Calculated properties

TaVGe2 [No. 4] | r2SCAN | volumetric mass density 10.06 g cm⁻³ | E_hull (compound itself excluded from the hull) 85 meV atom⁻¹ | cohesive energy 5.37 eV per atom | electronic density of states at the Fermi level N(EF) 0.40 per eV per atom